DFT results

compound & case & theory & remark & result \\
\hline
amorphous HfO$_{2}$ surface bearing 6.7 OH groups per nm² & tris(cyclopentadienyl)lanthanum adsorbed on a full inhibitor layer of aniline (bound by aniline + OH* → C6H6N* + H2O; 4.2 per nm²), less one molecule per cell,, slab cell with a surface area of 1.19 nm² & transition-state theory on rev-vdW-DF2//r²SCAN+rVV10 & not checked against measurements; one patch of a glass that a learned potential made; with estimated vibrations & molecular desorption activation energy from the local Arrhenius slope at 250 °C 0.89 eV; common logarithm of k$_{des}$ in s⁻¹ for the molecularly adsorbed species leaving intact at 150 °C 9.2; common logarithm of k$_{des}$ in s⁻¹ for the molecularly adsorbed species leaving intact at 250 °C 11.2; common logarithm of k$_{des}$ in s⁻¹ for the molecularly adsorbed species leaving intact at 350 °C 12.6 \\
clean TiN(100) & H2 adsorbed on a full inhibitor layer of thiophene (bound by thiophene → C4H3S* + ½ H2; 3.9 per nm²), slab cell with a surface area of 1.78 nm² & r²SCAN+rVV10 & - & nearest-neighbor distance from the molecule's H to surface Ti 2.16 Å; Bader net charge of the adsorbate -0.01 e \\
clean (110) surface of tungsten & reaction Hf(MeCp)2Me2 → Hf(MeCp)Me2* + MeCp* (Hf(MeCp)2Me2 = dimethylbis(methylcyclopentadienyl)hafnium) at a full inhibitor layer of acetic acid (bound by AcOH → C2H3O2* + ½ H2; 7.4 per nm²), 1.48 nm² periodic slab, gas held at 10 Pa & transition-state theory on rev-vdW-DF2//r²SCAN+rVV10 & not checked against measurements; a surface atom is drawn up, over an unknown barrier; from a constrained structure, not a true saddle; its electronic state is in doubt; the inhibitors move aside, over an unknown barrier; with estimated vibrations & log10 k$_{fwd}$ (k$_{fwd}$ in s⁻¹, adsorbed reactant) at 250 °C -77.8 \\
clean (111) surface of copper & reaction CoCp(CO)2 → Co(CO)2* + C5H5* (CoCp(CO)2 = dicarbonyl(cyclopentadienyl)cobalt) at a full inhibitor layer of butanethiol (bound by BuSH → C4H9S* + ½ H2; 6.1 per nm²), 1.48 nm² periodic slab, gas held at 10 Pa & transition-state theory on optB88-vdW//r²SCAN+rVV10 & not checked against measurements; a structure isn't fully relaxed; from a constrained structure, not a true saddle; the inhibitors move aside, over an unknown barrier; with estimated vibrations & log10 k$_{fwd}$ (k$_{fwd}$ in s⁻¹, adsorbed reactant) at 250 °C -51.4 \\
amorphous SiO$_{2}$ surface bearing 4.1 OH groups per nm² & (1,3-cyclohexadiene)(methylcyclopentadienyl)iridium adsorbed on a full inhibitor layer of (dimethylamino)trimethylsilane (bound by SiMe3(NMe2) + H* → SiC3H9* + C2H7N; 2.8 per nm²), slab cell with a surface area of 1.45 nm² & transition-state theory on HSE06-D3(BJ)//r²SCAN+rVV10 & not checked against measurements; one patch of a glass that a learned potential made; the slab has a lower form; with estimated vibrations & common logarithm of k$_{des}$ in s⁻¹ for the molecularly adsorbed species leaving intact at 150 °C 11.5; common logarithm of k$_{des}$ in s⁻¹ for the molecularly adsorbed species leaving intact at 250 °C 12.8 \\
clean (0001) surface of ruthenium & reaction Ru(tmm)(CO)3 → C7H5O3Ru* + H* (by C-H scission; Ru(tmm)(CO)3 = tricarbonyl(trimethylenemethane)ruthenium) at a full inhibitor layer of benzoic acid (bound by PhCOOH → C7H5O2* + ½ H2; 1.9 per nm²), slab cell with a surface area of 1.57 nm² & rev-vdW-DF2//r²SCAN+rVV10 & not checked against measurements; the inhibitors move aside, over an unknown barrier & ΔE‡ relative to the separated reactants 1.43 eV; transition-state energy difference between the inhibited and uninhibited surfaces (inhibited − uninhibited, each at its best site) 4.46 eV; reaction energy before product desorption, relative to the separated reactants 1.14 eV \\
clean (110) surface of molybdenum & reaction CH3O3S* + H2 → MeSO3H + H* at a full inhibitor layer of methanesulfonic acid (bound by MeSO3H → CH3SO3* + ½ H2; 5.9 per nm²), 1.54 nm² periodic slab, gas held at 10 Pa & transition-state theory on optB88-vdW//r²SCAN+rVV10 & r2SCAN+rVV10 missed its lab check on layers' densities and losses; a higher saddle may lie on the way; an unconfirmed saddle; with estimated vibrations & k$_{B}$ T² d ln k/dT for the reaction from the adsorbed state at 250 °C 1.08 eV; log10 k$_{fwd}$ (k$_{fwd}$ in s⁻¹, adsorbed reactant) at 250 °C 4.0; lg(k$_{rev}$/s⁻¹), T = 250 °C 8.1; log10 of the reaction probability per impingement at T = 250 °C -13.2 \\
pristine amorphous Al$_{2}$O$_{3}$ & tricarbonyl(2,3-dimethylbutadiene)ruthenium adsorbed, 1.11 nm² periodic slab, gas held at 10 Pa & transition-state theory on optB88-vdW//r²SCAN+rVV10 & not checked against measurements; one patch of a glass that a learned potential made & log10 of the fractional coverage of physisorbed or chemisorbed intact molecules in equilibrium with the gas at 250 °C, not counting reactions -3.6 \\
amorphous MoO$_{3}$ slab with a surface OH density of 4.1 per nm², modeling the native oxide on molybdenum & reaction C4H12NOSi* + H2O → C4H13NOSi + OH* at a full inhibitor layer of bis(dimethylamino)dimethylsilane (bound by SiMe2(NMe2)2 + H* → SiC4H12N* + C2H7N; 2.0 per nm²), 1.46 nm² periodic slab, gas held at 10 Pa & transition-state theory on optB88-vdW//r²SCAN+rVV10 & r2SCAN+rVV10 missed its lab check on layers' densities and losses; from a constrained structure, not a true saddle; one patch of a glass that a learned potential made; with estimated vibrations & log10 k$_{fwd}$ (k$_{fwd}$ in s⁻¹, adsorbed reactant) at 250 °C 1.6 \\
bare Cu(111) versus 4H-SiC(0001), with one H on each top Si atom & initial uptake of tetrakis(ethylmethylamido)hafnium with no inhibitor, precursor pressure of 10 Pa & transition-state theory on r²SCAN+rVV10 (no better than guessing on published processes) & this method missed its lab check on sticking probabilities; first steps on ideal surfaces, not a film's selectivity; this approach missed its lab check on selectivity; uptake on Cu(111) may be too high; uptake on H-terminated SiC may be too low & log10 uptake-rate ratio, Cu(111) vs. H-terminated SiC, at 150 °C 24.1; log10 uptake-rate ratio, Cu(111) vs. H-terminated SiC, at 250 °C 21.2; log10 uptake-rate ratio, Cu(111) vs. H-terminated SiC, at 350 °C 19.2 \\